- Cu3MgFe2O8 (space group R-3m, #166), (10-11) slab, Fe-terminated, with 3 O beneath: r2SCAN work function Φ 5.65 eV